Computed values

Compound; Symmetry; Method; Result
CrAs4; C2/c; DFT (r2SCAN); "closest As–As contact distance 2.40 angstrom; minimum chromium–arsenic bond distance d_min 2.48 angstrom"
SrAgIn5; P4/mmm; DFT (r2SCAN); E_f -0.25 eV/atom
C10H14N4S2; P21/c; r²SCAN+rVV10; calculated band gap E_g 3.52 eV
tetragonal CuF6RhZn; P42nm, tetragonal; DFT (r2SCAN); "electron mass m* in the basal (ab) plane 1.5 m0; m_e*[001] 35 m0"
orthorhombic zinc fluoride; Cmce, orthorhombic; r²SCAN with spin–orbit coupling; "spin-splitting energy ΔE (VB) 0.00 meV; valence-band linear Rashba/Dresselhaus spin-splitting coefficient 0.00 eV Å; spin-splitting energy ΔE (CB) 0.00 meV; conduction band spin splitting parameter α_c 0.00 eV Å"
tetragonal FeNb2NiSn2; I-42d, tetragonal; DFT (r2SCAN); calculated band gap E_g 0.54 eV
tetragonal B2Co5Sc2Si; P4/mbm, tetragonal; DFT (r2SCAN); "unscreened plasma frequency 2.69 eV; v_F,rms 3.38 ×10⁵ m/s; bulk resistivity × electron mean free path 26.4 ×10⁻¹⁶ Ω m²; lowest free-carrier plasma energy 2.06 eV; ω_p,max 3.64 eV; ρλ product along the best axis 16.6 ×10⁻¹⁶ Ω m²"
tetragonal CuGeTa4; I422, tetragonal; DFT (r2SCAN); "optical absorption per unit volume of a small spherical particle in water between 400 and 700 nm 12 μm²/μm³; optical absorption per unit volume of a small spherical particle in water between 700 and 1350 nm 4.8 μm²/μm³"